CaF$_2$ [I4/mmm, tetragonal], neutral point defect Vac$_{\mathrm{Ca}}$, +1% biaxial strain in the (001) plane, 24-atom supercell by GGA-PBE → M$_{tot}$ per cell 2 μB, largest local magnetic moment (spin contribution) 0.176 μB
TiMoSi$_4$ [F222, orthorhombic] by GGA-PBEsol → length of lattice vector a 4.649 angstrom, lattice parameter b 8.172 angstrom, c 8.519 angstrom
LuF$_3$ [P$\bar{3}$m1, trigonal] by HSE → calculated band gap 9.40 eV
Hg$_2$Zn$_3$S$_4$Se [R3m, rhombohedral] by PET-OMAD-S (machine-learned potential) → elastic stiffness coefficient c$_{44}$ 20.89 GPa
Zr$_3$Cu$_2$Zn [Fd$\bar{3}$m, cubic], neutral point defect Cu$_{\mathrm{Zr}}$, 24-atom supercell by GGA-PBEsol → mean outward displacement of first-shell atoms from the defect site -0.052 angstrom, greatest distance moved by any host atom 0.106 angstrom
In$_2$CS [R3m, rhombohedral], (11$\bar{2}$0) face, film thickness 7.7 Å by GGA-PBE → surface energy γ 0.73 J/m²
Ga$_3$NPAs [P3m1, trigonal], point defect Ge$_{\mathrm{P}}$, on 1 of 4 sublattice sites by DFT-LDA → substitution energy 1.46 eV
ordered Mg$_{0.5}$Zn$_{0.5}$I$_2$ [P2/m, monoclinic], 2D form, number of layers: 1 by r2SCAN+D3(BJ) → average nearest-neighbour interatomic distance 2.869 angstrom, vertical height h between the lowest and highest atoms 3.327 angstrom, length of lattice vector a 4.092 angstrom, lattice parameter b 7.110 angstrom